Computed values

the product complex of the gas-phase protolysis Sb(N(CH₃)₂)3 + CH₃OH → Sb(N(CH₃)₂)2(CH₃O) + HN(CH₃)₂ (multiplicity: singlet) was studied in PW6B95-D3(BJ)//ωB97X-D3(BJ) (remark: not checked against measurements), where its enthalpy at 298 K relative to the separated reactants equals -58.3 kJ/mol.

the product complex of the gas-phase protolysis W((CH3)3CN)2(N(CH3)2)2 + HCOOH → W((CH3)3CN)2(N(CH3)2)(HCOO) + HN(CH3)2 (multiplicity: singlet) was studied in ωB97M-V//ωB97X-D3(BJ) (remark: not checked against measurements), where its enthalpy at 298 K relative to the separated reactants equals -108.6 kJ/mol.

Within PBE0-D3(BJ)//ωB97X-D3(BJ), the reactant complex of the gas-phase protolysis Sc(acac)3 + HI → Sc(acac)2I + Hacac (singlet; Hacac: acetylacetone (enol), acac: acetylacetonate) (remark: not checked against measurements) is found to have an enthalpy at 298 K relative to the separated reactants of -26.6 kJ/mol.

the product complex of the gas-phase ligand exchange Pt(CH3)2(cod) + AlI3 → Pt(CH3)(cod)I + Al(CH3)I2 (singlet; cod: 1,5-cyclooctadiene) was studied in r2SCAN-D4//ωB97X-D3(BJ) (remark: not checked against measurements), where its enthalpy at 298 K relative to the separated reactants equals -94.7 kJ/mol.

an intermediate of the gas-phase abstraction MoO2Br2 + GeH3 → MoO2Br + GeH3Br (doublet, with both the old and the new bonds, off the path) was studied in PBE0-D3(BJ)//ωB97X-D3(BJ) (remark: not checked against measurements), where its enthalpy at 298 K relative to the separated reactants equals -61.7 kJ/mol.

Within PBE0-D3(BJ)//ωB97X-D3(BJ), an intermediate of the gas-phase ligand exchange TaCl5 + In(CH3)3 → Ta(CH3)Cl4 + In(CH3)2Cl (singlet, with both the old and the new bonds, off the path) (remark: not checked against measurements) is found to have an enthalpy at 298 K relative to the separated reactants of -66.1 kJ/mol.

Within ωB97M-V//ωB97X-D3(BJ), the Ta(CH₃)₃F₂···Al(CH₃)₂F product complex formed by gas-phase ligand exchange between Ta(CH₃)₂F₃ and Al(CH₃)₃ (multiplicity: singlet) (remark: not checked against measurements) is found to have an enthalpy at 298 K relative to the separated reactants of -115.4 kJ/mol.

Within r2SCAN-D4//ωB97X-D3(BJ), the reactant complex of the gas-phase reaction Ru(C2H5)Cp(CO)2 + Si(OH)3(Si(OH)3) → Ru(Si(OH)3)(C2H5)(CO)2 + Si(OH)3(cyclo[CHCHCHCHCH]) (singlet; second reactant: a molecular model of an oxygen vacancy, which is an Si-Si bond; surface modeled: silica) (remark: not checked against measurements) is found to have an enthalpy at 298 K relative to the separated reactants of -34.3 kJ/mol.

Within PBE0-D3(BJ)//ωB97X-D3(BJ), an intermediate of the gas-phase silylation Rh(MeCp)(chd) + SiH4 → Rh(SiH3)(chd) + MeCpH (singlet, whose only reacting bonds are the old Rh-C and the new Rh-Si, off the path; MeCpH: 1-methylcyclopentadiene, chd: 1,3-cyclohexadiene) (remark: not checked against measurements) is found to have an enthalpy at 298 K relative to the separated reactants of -21.0 kJ/mol.

an intermediate in the gas-phase ligand-exchange reaction PtHCl(CO)₂ + SiH₄ → PtH₂(CO)₂ + SiH₃Cl (S = 0, has the new Pt–H bond and the Pt–Cl bond to be cleaved, lacks the other reacting bonds) was studied in PW6B95-D3(BJ)//ωB97X-D3(BJ) (remark: not checked against measurements), where its enthalpy at 298 K relative to the separated reactants equals 9.2 kJ/mol.

Within PBE0-D3(BJ)//ωB97X-D3(BJ), the reactant complex of the gas-phase protolysis Ni(EtCp)2 + HCOOH → Ni(EtCp)(HCOO) + EtCpH (triplet; EtCpH: 1-ethylcyclopentadiene) (remark: not checked against measurements) is found to have an enthalpy at 298 K relative to the separated reactants of -26.2 kJ/mol.

Within ωB97M-V//ωB97X-D3(BJ), the reactant complex of the gas-phase protolysis Ta(CH3)3Cl2 + HI → Ta(CH3)3ClI + HCl (singlet) (remark: not checked against measurements) is found to have an enthalpy at 298 K relative to the separated reactants of -8.9 kJ/mol.